Computed values

## native oxide of Co metal (wurtzite CoO(0001) model, 5.7 bridging OH groups per nm²), reaction MoCl5 → MoCl4* + Cl* at a full inhibitor layer of 3-hexyne (bound by hexyne + H* → C6H11*; 2.8 per nm²), 1.40 nm² slab cell, gas phase at 10 Pa
transition-state theory on rev-vdW-DF2//r²SCAN+rVV10 results
remark: not checked against measurements; from a constrained structure, not a true saddle; its electronic state is in doubt; the adsorbed precursor is ionized, so this holds only at about one per cell; this method nearly closes the oxide's gap; with estimated vibrations
Arrhenius activation energy of the reaction from the adsorbed state (400 °C): 1.55 eV
log10 of the rate constant of the reaction from the adsorbed state in s⁻¹ (400 °C): 0.5
log10 of the forward rate per site in s⁻¹, ignoring the reverse reaction (400 °C): -5.3

## bare tungsten(110), tetrakis(ethylmethylamido)hafnium adsorbed on a full inhibitor layer of aniline (bound by aniline → C6H6N* + ½ H2; 2.7 per nm²), less one molecule per cell,, cell footprint 1.48 nm²
r²SCAN+rVV10 results
shortest distance from the molecule's H to the surface's W: 2.96 Å
height of the precursor's Hf above the undisturbed layer's top heavy atom: 3.5 Å
net Bader charge of the adsorbed molecule: -0.05 e

## clean (100)-oriented TiN surface, reaction GaCl3 → GaCl2* + Cl* at a full inhibitor layer of aniline (bound by aniline → C6H6N* + ½ H2; 4.5 per nm²), less one molecule per cell,, 1.78 nm² slab cell, gas phase at 10 Pa
transition-state theory on rev-vdW-DF2//r²SCAN+rVV10 results
remark: not checked against measurements; from a constrained structure, not a true saddle; no saddle was found; with estimated vibrations
log10 of the net rate per site in s⁻¹, ignoring competing reactions (150 °C): 4.3
log10 of the net rate per site in s⁻¹, ignoring competing reactions (250 °C): 4.2
log10 of the net rate per site in s⁻¹, ignoring competing reactions (350 °C): 4.2

## amorphous HfO₂ with 6.7×10¹⁴ OH/cm², reaction O-H* + ZnEt2 → O-ZnEt* + C2H6 (ZnEt2 = diethylzinc) at a full inhibitor layer of butanethiol (bound by BuSH + OH* → C4H9S* + H2O; 3.3 per nm²), less one molecule per cell,, 1.19 nm² slab cell, gas phase at 10 Pa
transition-state theory on optB88-vdW//r²SCAN+rVV10 results
remark: not checked against measurements; one patch of a glass that a learned potential made; with estimated vibrations
Arrhenius activation energy of the reaction from the adsorbed state (250 °C): 0.50 eV
log10 of the rate constant of the reaction from the adsorbed state in s⁻¹ (250 °C): 7.3
log10 of the reverse rate constant in s⁻¹ (250 °C): -4.5
Arrhenius activation energy of desorption of the gaseous product (250 °C): 0.35 eV
log10 of the rate constant of desorption of the gaseous product in s⁻¹ (250 °C): 11.2
log10 of the reaction probability per collision (250 °C): -3.2

## native oxide of tungsten, modeled as amorphous WO₃ with 4.1 OH per nm², reaction O-H* + MoCl5 → O-MoCl4* + HCl at a full inhibitor layer of 3-hexyne (bound by hexyne + H* → C6H11*; 2.7 per nm²), less one molecule per cell,, 1.46 nm² slab cell, gas phase at 10 Pa
transition-state theory on HSE06-D3(BJ)//r²SCAN+rVV10 results
remark: not checked against measurements; from a constrained structure, not a true saddle; one patch of a glass that a learned potential made; the products lie above the transition state; with estimated vibrations
log10 of the net rate per site in s⁻¹, ignoring competing reactions (250 °C): -1.1
log10 of the net rate per site in s⁻¹, ignoring competing reactions (400 °C): -0.9
log10 of the net rate per site in s⁻¹, ignoring competing reactions (550 °C): -0.8

## amorphous Si₃N₄ surface with 4.3 NH₂ nm⁻² and 4.3 NH nm⁻², reaction APTES → SiC9H23NO3* (in which the surface's N-Si bond parts; APTES = (3-aminopropyl)triethoxysilane), 1.16 nm² slab cell, gas phase at 10 Pa
transition-state theory on rev-vdW-DF2//r²SCAN+rVV10 results
remark: this method missed its lab check on sticking probabilities; crowded by its periodic images; its edge-sharing tetrahedra may be unusually reactive; one patch of a glass that a learned potential made; other bonds change too; the product can fall back, so it assumes a further step that takes 1 s; the slab has a lower form
log10 of the net rate per site in s⁻¹, ignoring competing reactions (450 °C): -6.6

## hydroxylated monoclinic ZrO2(-111), with 4.5 bridging OH per nm², carrying the product of O-H* + MoCp2H2 → O-MoH2(C5H5)* + CpH, reaction MoH2(C5H5)* + H2 → MoH3* + CpH, 1.33 nm² slab cell, gas phase at 10 Pa
transition-state theory on rev-vdW-DF2//r²SCAN+rVV10 results
remark: not checked against measurements; the saddle covers only part of the step
Arrhenius activation energy of the reaction from the adsorbed state (250 °C): 0.53 eV
log10 of the rate constant of the reaction from the adsorbed state in s⁻¹ (250 °C): 5.3
log10 of the reverse rate constant in s⁻¹ (250 °C): 10.5
log10 of the reaction probability per collision (250 °C): -14.0

## bare Mo(110) versus hydroxylated hexagonal La2O3(0001), with 10.0 OH per nm², initial uptake of MoO2Cl2 with no inhibitor, precursor pressure of 10 Pa
transition-state theory on optB88-vdW//r²SCAN+rVV10 (no better than guessing on published processes) results
remark: r2SCAN+rVV10 missed its lab check on sticking probabilities; first steps on ideal surfaces, not a film's selectivity; the limits are for a further step that takes 1 s or no time; the slab has a lower form; this approach missed its lab check on selectivity; uptake on La2O3 may be too high; uptake on Mo(110) may be too high
lower limit of log10 of the uptake rate on Mo(110) over that on La2O3 (550 °C): 0.0
upper limit of log10 of the uptake rate on Mo(110) over that on La2O3 (550 °C): 1.6